Computed values

Task: estimate the PET-OMAD-S (machine-learned potential) result for platinum substituting for copper (Pt_Cu) (4-fold site) in Cu₄SnAs₁₀ [R3m] (1 of 8 replaced).
Answer: ΔE_sub 0.2 eV

Task: estimate the optB88-vdW result for tellurium substituting for selenium (Te_Se) (site 3 of 5) in Cd₆SSe₅ [P3m1] (1 of 15 replaced).
Answer: ΔE_sub 0.6 eV

Q: What does LDA give for phosphorus substituting for sulfur (P_S) (site 3 of 3) in ordered MoS₀.₇₅Se₁.₂₅ [P3m1] (1 of 9 replaced) (remark: doubtful: it includes the strain energy of another functional's geometry)?
A: The ΔE_sub is 1.7 eV.

Q: What does PET-OMAD-S (machine-learned potential) give for bismuth substituting for niobium (Bi_Nb) in niobium monoxide [Pm3̄m] (1 of 12 replaced)?
A: The ΔE_sub is 4.3 eV.

Q: What does r2SCAN give for zirconium substituting for niobium (Zr_Nb) in niobium phosphide [I4₁md] (1 of 18 replaced)?
A: The ΔE_sub is -0.3 eV.

Task: estimate the PET-OMAD-S (machine-learned potential) result for nitrogen substituting for carbon (N_C) (site 4 of 6) in TaSiC₂ [P3m1] (1 of 18 replaced).
Answer: ΔE_sub -1.4 eV

Task: estimate the LDA result for gallium substituting for silicon (Ga_Si) (site 3 of 9) in ordered Ge₀.₅Si₄.₅C [Pm] (1 of 18 replaced) (remark: doubtful: it includes the strain energy of another functional's geometry).
Answer: ΔE_sub -0.2 eV

Task: estimate the MACE-MPA-0 (machine-learned potential) result for carbon substituting for nitrogen (C_N) (next to 6 Sc) in ordered Sc₀.₈In₀.₂N [C2/m] (1 of 15 replaced).
Answer: ΔE_sub 3.3 eV

Q: What does PBEsol give for Zr substituting for Ti in Ag2CdTiO4 [P-3m1] (1 in 4)?
A: The ΔE_sub is -0.7 eV.

Task: estimate the PET-OMAD-S (machine-learned potential) result for sulfur substituting for antimony (S_Sb) (site 2 of 5) in AlB₄Sb₅ [Cm] (1 of 15 replaced).
Answer: ΔE_sub 0.7 eV

Task: estimate the r2SCAN result for selenium substituting for antimony (Se_Sb) (next to 3 B and 1 Ga) in GaBSb₂ [R3m] (1 of 14 replaced) (remark: doubtful: it includes the strain energy of another functional's geometry).
Answer: ΔE_sub 0.9 eV

Q: What does r2SCAN give for carbon substituting for nitrogen (C_N) in rock salt hafnium nitride (1 of 27 replaced) (remark: doubtful)?
A: The ΔE_sub is 1.0 eV.

Task: estimate the PET-OMAD-S (machine-learned potential) result for tungsten substituting for zirconium (W_Zr) in zirconium trialuminide [C2/m] (1 of 8 replaced).
Answer: ΔE_sub 2.1 eV

Task: estimate the PBEsol result for zinc substituting for indium (Zn_In) in indium fluoride [R3̄c] (1 of 8 replaced).
Answer: ΔE_sub 3.9 eV

Task: estimate the revPBE result for Sb substituting for Ge in SiGe [R-3m] (1 in 14) (remark: doubtful: it includes the strain energy of another functional's geometry).
Answer: ΔE_sub 1.0 eV

Q: What does PBE give for Ni substituting for Pt in YPtBi [F-43m] (1 in 8) (remark: doubtful: it includes the strain energy of another functional's geometry)?
A: The ΔE_sub is 1.1 eV.